Computed values

Q: What does RPBE ΔSCF on r2SCAN+rVV10 geometries give for a surface Ti atom (bonded to 8 Si, and to Cl of the adsorbate; 0.1 Å above the adsorbate-free surface's top heavy atom) beside intact adsorbed AlMe2Cl on pristine C54 TiSi2(001) (surface concentration Γ = 0.64 nm⁻²) (remark: its lab check passed, but had no case like this; the thin slab distorts; the surface is metastable, as it has a lower form; its calibration, in a metal, may not carry over; at best metastable, as a reacted form is lower)?
A: The EB(Ti 2p3/2) (EF = 0, calibrated to one experimental line) is 454.07 eV.

Q: What does r2SCAN give for one impact of a neutral 5 eV H atom on Si(100)-(2×1):Cl with one Cl per dimer Si atom (incident along the normal, on a line that passes 1.91 Å from Si 1.2 Å below the top and 0.14 Å from Si 2.5 Å below the top, slab at 0 K, at the moment of the greatest force on the projectile) (remark: not checked against measurements; one trajectory, not a mean)?
A: The potential energy change ΔE_pot from the resting slab and far-off projectile is 4.77 eV.

Q: What does r2SCAN+rVV10 give for SiMe2(NMe2)2 adsorbed on bare Si0.5Ge0.5(100), with buckled dimers (p(2×2)) (molecular adsorbate, areal density 0.82 nm⁻²) (remark: one random arrangement of the alloy; at best metastable, as a reacted form is lower in r2SCAN+rVV10)?
A: The minimum N-Si distance between adsorbate N and surface Si is 1.97 Å, the largest Si-N bond length change, adsorbed minus free molecule is 0.156 Å, the largest C-N bond length change, adsorbed minus free molecule is 0.050 Å and the largest Si-C bond length change, adsorbed minus free molecule is -0.019 Å.

Q: What does r2SCAN-D4/SMD//B3LYP-D4 give for the aqueous reaction Si(NH2)3-NH2 + NH2O⁻ (Si–N scission, SiN_x cluster model) (3 additional explicit H₂O, etchant at 1 mol L⁻¹, associative reaction path) (remark: this method missed its lab check)?
A: The ΔG of the reactant complex vs. separated reactants (25 °C) is 16.7 kJ/mol, the G_rel of the 1st TS (forming Si–O bond, 25 °C, zero at separated reactants) is 50.4 kJ/mol, the free-energy difference at 25 °C (first intermediate, an adduct, minus separated reactants) is 34.4 kJ/mol, the TS2 free energy referenced to the free reactants (H-transfer step, T = 25 °C) is 30.5 kJ/mol, the G(INT2, adduct) − G(separated reactants) at 25 °C is 16.1 kJ/mol and the G(TS3, Si-N breaking) − ΣG(isolated reactants) at 25 °C is 30.6 kJ/mol.

Q: What does LDA on r2SCAN+rVV10 geometries give for the 180-degree domain wall lying in (110) in ferroelectric Pca21 Hf0.5Zr0.5O2 (with the tetragonal pattern reversed and the polar layers in register, cations ordered in planes that alternate along c) (remark: not checked against measurements)?
A: The DW energy is 158.1 mJ/m² and the energy barrier for collective wall migration by one step (O remains in its cation tetrahedron) is 559.6 mJ/m².

Task: estimate the TASK on r2SCAN+rVV10 geometries result for a short-circuited capacitor of tetragonal P4mm BaTiO3(001) with O-terminated RuO2(110) electrodes (11 cation planes thick, ending in TiO2, rutile RuO2 strained to fit the film, abrupt single-domain model) (remark: the same calculation in r2SCAN+rVV10 missed its lab check; sensitive to spin; includes any change in the interface's bonding).
Answer: change in electron Schottky barrier height on polarization reversal (P away from minus toward the electrode) 0.01 eV

Q: What does PBEsol give for rutile TiO2 with 1 Mg for Ti and 2 Ta for Ti in 16 formula units (lowest arrangement found, stress-free, space group Cm, the ideal rutile cell's axes a ≤ b, single domain at 0 K and fixed strain) (remark: the same calculation in r2SCAN+rVV10 missed its lab check; the rutile cell can't hold a distortion that may lower it; functionals disagree on how polar it is; seems to include a switch that may be irreversible; the cell is polar, so this may be a frozen ferroelectric's response; undoped rutile TiO2 comes out much too soft)?
A: The dielectric constant along c between fields of ±1 MV/cm is 319, the induced polarization P_ind at E = 1 MV/cm (along c, stiffer polarity) is 14.24 μC/cm2, the stored energy density U for a 1 MV/cm field in the less polarizable sense of the c axis is 6.31 J/cm³, the field-induced polarisation along c at 1 MV/cm, softer sense is 41.99 μC/cm2 and the stored energy density at 1 MV/cm along c (softer field polarity) is 11.82 J/cm³.

Q: What does LDA give for tetragonal Hf0.5Zr0.5O2 (P42/nmc) whose O sites are 4.69% vacant, uncompensated (cell and ions relaxed to zero stress, single Hf16Zr16O61 SQS cell) (remark: the same calculation in r2SCAN+rVV10 missed its lab check)?
A: The ⟨ε^S⟩, static relative permittivity is 46.8, the smallest principal component of the clamped static dielectric tensor is 19.9, the middle eigenvalue of the static dielectric tensor at fixed strain is 58.4 and the largest eigenvalue of the static dielectric tensor at fixed strain is 62.2.

Task: estimate the r2SCAN+rVV10 result for a gain peak (mostly the O-H stretch of weakly hydrogen-bonded OH bonded to two Al; the higher in wavenumber of 2 such) in the infrared difference spectrum (after less before, reacting groups only, field normal to the surface, 20 cm-1 line width) of the step O-H* + SiMe3(NMe2) → O-SiMe3* + HNMe2 on hydroxylated α-Al2O3(0001), with 15.3 bridging OH per nm² (1.4 nm² cell) (remark: not checked against measurements; the product may have lower forms).
Answer: height-matched single-line IR intensity gained per simulation cell 46 km/mol

Q: What does r2SCAN give for a Ga atom (bonded to 4 O; 3.66 Å from the defect) at interstitial H (charge -1; as H on metal; nearest metals Zn at 1.7 Å, In at 2.0 Å, Zn at 2.1 Å, Ga at 2.7 Å and Ga at 3.4 Å) in a-InGaZnO4 obtained at a quenching rate of 270 K ps⁻¹ (remark: not checked against measurements; a learned potential made the glass; usually not the lowest form at this charge; without the cell's charged background, about 0.2 eV higher per unit of positive charge; with the core hole its sign may differ)?
A: The ΔEB(Ga 1s, initial state) with respect to the pristine-film Ga average is 0.15 eV and the ΔEB(Ga 1s, initial state) with respect to the same site in the defect-free cell is 0.00 eV.

Task: estimate the r2SCAN+rVV10 result for Ta(NMe2)5 adsorbed on α-cristobalite SiO2(101) with 4.9 Si-CH3 per nm² (molecular adsorbate, areal density 0.61 nm⁻²) (remark: not checked against measurements).
Answer: E_ads (negative for stable adsorption) -0.62 eV

Q: What does rev-vdW-DF2 give for Pt3 cluster adsorbed on the clean (-111) surface of monoclinic HfO2 (not reacted with the substrate) (remark: the same calculation in r2SCAN+rVV10 missed its lab check)?
A: The energy of the heaped or upright form less the flat-lying form is -0.43 eV.

Q: What does r2SCAN+rVV10 give for non-polar orthorhombic (Pbcn) HfO2 with Se on 6.25% of the anion sites (fully relaxed Hf32O60Se4 supercell)?
A: The effective coordination number (ECN) of Hf is 5.5, the mean bond distance of Hf to its bonded neighbours is 2.093 Å, the effective coordination number (ECN) of O is 2.9, the mean bond distance of O to its bonded neighbours is 2.091 Å, the effective coordination number (ECN) of Se is 3.9 and the mean bond distance of Se to its bonded neighbours is 2.630 Å.

Task: estimate the ωB97M-V/C-PCM//B3LYP-D4 result for the aqueous cleavage of the Si-C bond of Si(OH)3-C2H5 (a cluster model of a low-k film, as made or after a plasma) by water (3 further explicit waters, in pure water, dissociative path) (remark: this method missed its lab check; the change with temperature is unreliable).
Answer: lg(k/s⁻¹) per bond from Eyring theory in pure H2O at 80 °C -19.7 and lg(k/s⁻¹) per bond from Eyring theory in pure H2O at 160 °C -15.3

Q: What does r2SCAN + Boltzmann transport with electron-phonon scattering give for AlB2-type ScB2 (space group P6/mmm) (remark: this method missed its lab check on Hall coefficients for a constant mean free path)?
A: The ordinary Hall effect (OHE) coefficient in a weak a-axis magnetic field at 295 K (negative for electrons) is 1.11 ×10⁻¹⁰ m³/C, the ordinary Hall coefficient R0 in the low-field limit (T = 295 K, H ∥ c, negative for electrons) is -0.563 ×10⁻¹⁰ m³/C, the orientation-averaged normal Hall coefficient at 295 K (low field, negative for n-type conduction) is 0.551 ×10⁻¹⁰ m³/C and the phonon-limited Hall mobility at 295 K from direction-averaged transport coefficients is 6.5 cm²/(V s).

Task: estimate the ωB97M-V//ωB97X-D3(BJ) result for the gas-phase dissociation BCl3(NHMe2)⁻ (in loosely held pieces) → BCl3⁻ + HNMe2 (remark: not checked against measurements; the ion is at best metastable; a dipole-bound anion wouldn't show in this basis).
Answer: dissociation energy at 0 K 0.33 eV